Computed values

At the GFN1-xTB (tight binding) level, SnGe3C6 [I-4m2] (remark: without LO-TO splitting) shows a top zone-centre optical mode of 906 1/cm.
According to PET-OMat-S (machine-learned potential), ordered Mg0.25Hg0.5Zn0.25Te0.25S0.75 [Cm] has a K_0 of 48 GPa.